Task: estimate the DD-PBE0 on HSE06 geometries result for Cl on O's site next to N on O's site in monoclinic ZrO2 (space group P21/c) (charge +3, spin 1/2, on the O site with 3 Zr at a mean 2.09 Å and the O site with 3 Zr at a mean 2.09 Å, about C1 symmetry, nucleus: O with 3 Zr at 2.09 to 2.19 Å, 2.68 Å from the atom with the most spin).
Answer: isotropic ¹⁷O hyperfine coupling a -2.38 MHz, axial ¹⁷O hyperfine coupling b (A∥ = a + 2b) -3.71 MHz, quadrupole coupling eQVzz/h of ¹⁷O 0.77 MHz and net spin on the atom (in its Voronoi cell) 0.023 electrons

Task: estimate the r²SCAN on HSE06 geometries result for Ti_Hf in ferroelectric orthorhombic hafnium oxide (charge -2, spin 1, about C1 symmetry, nucleus: O with 2 Hf at 2.03 to 2.04 Å and 1 Ti at 2.15 Å, 2.15 Å from the atom with the most spin) (remark: the electron may be partly the host's own; in a test radical the isotropic part was over 25% off the all-electron value).
Answer: isotropic ¹⁷O hyperfine coupling a 1.83 MHz and axial ¹⁷O hyperfine coupling b (A∥ = a + 2b) 0.24 MHz

Task: estimate the PBEsol on HSE06 geometries result for the N_O–Ge_Al pair in sapphire (alumina) (charge -1, spin 1/2, about C1 symmetry, nucleus: O with 3 Al at 1.82 to 1.98 Å and 1 Ge at 1.98 Å, 1.98 Å from the atom with the most spin, mean of 2 alike) (remark: this charge is never the stable one).
Answer: isotropic ¹⁷O hyperfine coupling a -125 MHz, axial ¹⁷O hyperfine coupling b (A∥ = a + 2b) -15.5 MHz, quadrupole coupling eQVzz/h of ¹⁷O 2.14 MHz and net spin on the atom (in its Voronoi cell) 0.103 electrons

Q: What does DD-PBE0 on HSE06 geometries give for Al on Hf's site next to Al on Zr's site in HfZrO4 (space group Pc) (polar orthorhombic phase, Hf and Zr in alternate (001) planes, charge -1, spin 1/2, about C1 symmetry, nucleus: O with 2 Hf at 2.00 to 2.19 Å and 1 Zr at 2.14 Å, 2.69 Å from the atom with the most spin) (remark: this charge is never the stable one)?
A: The isotropic ¹⁷O hyperfine coupling a is -9.37 MHz, the axial ¹⁷O hyperfine coupling b (A∥ = a + 2b) is -9.28 MHz, the quadrupole coupling eQVzz/h of ¹⁷O is 1.78 MHz and the net spin on the atom (in its Voronoi cell) is 0.052 electrons.